Calculated properties

rutile TiO2, (001) in-plane biaxial strain of -0.5% by DFT (LDA) -> energy difference ΔE with respect to the unstrained lattice 0.611 meV per atom, average in-plane stress (tensile positive) -2.057 GPa
ordered NaMg0.5Zn0.5As (P-4m2, No. 115), (001) in-plane biaxial strain of +1% by DFT (LDA) -> energy difference ΔE with respect to the unstrained lattice 1.275 meV per atom, average in-plane stress (tensile positive) 0.945 GPa
ordered ZnS0.5Se0.25Te0.25 (Pmm2, No. 25), (010) biaxial strain, ε∥ = -3%, ε⊥ = 0 by Stillinger-Weber (force field) -> energy difference ΔE with respect to the unstrained lattice 27.93 meV per atom, average in-plane stress (tensile positive) -7.071 GPa
SnTe2 (Fd-3m, No. 227), (001) in-plane biaxial strain of +1.5% by AM05 (remark: doubtful: it includes the strain energy of another functional's geometry) -> energy difference ΔE with respect to the unstrained lattice -1.664 meV per atom
TiNbN2 (P4/mmm, No. 123), uniaxial strain ε = +0.8% along [001] by SCAN -> energy difference ΔE with respect to the unstrained lattice 0.962 meV per atom, longitudinal stress in uniaxial tension (+) or compression (−) 4.048 GPa
ordered Sn0.75Si0.25O2 (Pmmm, No. 47), (010) in-plane biaxial strain of -1% by rigid-ion Morse (force field) -> energy difference ΔE with respect to the unstrained lattice 3.433 meV per atom, average in-plane stress (tensile positive) -5.058 GPa
rock salt LiCl (Fm-3m, No. 225), (001) in-plane biaxial strain of +2% by DFT-r2SCAN -> energy difference ΔE with respect to the unstrained lattice 2.551 meV per atom, average in-plane stress (tensile positive) 1.164 GPa
ordered In0.75Ga0.25Te0.375Se0.625 (Pm, No. 6), (001) in-plane biaxial strain of -1% by MACE-MPA-0+D3(BJ) (machine-learned potential) -> energy difference ΔE with respect to the unstrained lattice 1.383 meV per atom, average in-plane stress (tensile positive) -0.745 GPa
Zr3S4 (Cmmm, No. 65), (100) biaxial strain, ε∥ = +3%, ε⊥ = 0 by PET-OMat-S (machine-learned potential) -> energy difference ΔE with respect to the unstrained lattice 23.18 meV per atom, average in-plane stress (tensile positive) 5.878 GPa
TiCoCu2 (P4mm, No. 99), (001) biaxial strain, ε∥ = +1.5%, ε⊥ = 0 by MACE-MPA-0 (machine-learned potential) -> energy difference ΔE with respect to the unstrained lattice 5.817 meV per atom, average in-plane stress (tensile positive) 4.735 GPa
Li5TaO5 (C2/m, No. 12), uniaxial strain ε = -0.8% along [100] by optB88-vdW -> energy difference ΔE with respect to the unstrained lattice 0.289 meV per atom, longitudinal stress in uniaxial tension (+) or compression (−) -1.177 GPa
CoNi2Si6 (Immm, No. 71), (001) in-plane biaxial strain of +0.75% by CHGNet 0.3.0 (machine-learned potential) -> energy difference ΔE with respect to the unstrained lattice 0.529 meV per atom, average in-plane stress (tensile positive) 0.842 GPa
Ti6BSi2 (P-62m, No. 189), (0001) in-plane biaxial strain of +0.8% by MACE-MPA-0 (machine-learned potential) -> energy difference ΔE with respect to the unstrained lattice 1.483 meV per atom, average in-plane stress (tensile positive) 2.006 GPa
ordered W0.5Mo0.5Si2 (P2, No. 3), (001) in-plane biaxial strain of -1.6% by PET-OMAD-S (machine-learned potential) -> energy difference ΔE with respect to the unstrained lattice 10.08 meV per atom, average in-plane stress (tensile positive) -7.801 GPa
Li4TeSeO8 (Amm2), +1.5% biaxial strain in the (001) plane by DFT-PBEsol -> energy difference ΔE with respect to the unstrained lattice 0.884 meV per atom, average in-plane stress (tensile positive) 1.100 GPa
orthorhombic tridymite (SiO2) (C2221, No. 20), uniaxial strain ε = +1.5% along [010] by Tersoff (force field) -> energy difference ΔE with respect to the unstrained lattice 1.018 meV per atom, longitudinal stress in uniaxial tension (+) or compression (−) 1.417 GPa
KRbSn2O3 (R-3m, No. 166), (0001) in-plane biaxial strain of +1.6% by PBE+D3(BJ) -> energy difference ΔE with respect to the unstrained lattice 3.377 meV per atom, average in-plane stress (tensile positive) 1.429 GPa
Ru6Ir (P-3m1, No. 164), (10-10) biaxial strain, ε∥ = +1.6%, ε⊥ = 0 by SevenNet-0 (machine-learned potential) -> energy difference ΔE with respect to the unstrained lattice 12.87 meV per atom, average in-plane stress (tensile positive) 8.806 GPa
ordered CdS0.5Se0.5 (R3m, No. 160), applied [11-20]–[0001] shear of +5.4% by SevenNet-l3i5 (machine-learned potential) -> energy difference ΔE with respect to the unstrained lattice 3.363 meV per atom, σ_shear 0.703 GPa
SrZn13 (Fm-3c, No. 226), (001) biaxial strain, ε∥ = -3%, ε⊥ = 0 by MACE-MPA-0 (machine-learned potential) -> energy difference ΔE with respect to the unstrained lattice 16.73 meV per atom, average in-plane stress (tensile positive) -5.925 GPa
Hf3Ti5Si8 (Pm), +1.5% biaxial strain in the (001) plane, other dimensions held by PET-MAD-S 1.6 (machine-learned potential) -> energy difference ΔE with respect to the unstrained lattice 7.193 meV per atom, average in-plane stress (tensile positive) 4.768 GPa
CrNbN2 (P4/mmm, No. 123), under uniaxial strain of +1.6% in the [001] direction, other dimensions fixed by MACE-MPA-0 (machine-learned potential) -> energy difference ΔE with respect to the unstrained lattice 3.250 meV per atom, longitudinal stress in uniaxial tension (+) or compression (−) 6.186 GPa
Ca2TiSiO6 (P4/mmm, No. 123), uniaxial strain ε = -0.5% along [110] by SevenNet-l3i5+D3(BJ) (machine-learned potential) -> energy difference ΔE with respect to the unstrained lattice 0.239 meV per atom, longitudinal stress in uniaxial tension (+) or compression (−) -1.487 GPa
ordered Sn0.25Si0.25Ge0.5O2 (P2/m, No. 10), applied [001]–[010] shear of +3.38% by rigid-ion Morse (force field) -> energy difference ΔE with respect to the unstrained lattice 4.812 meV per atom, σ_shear 4.696 GPa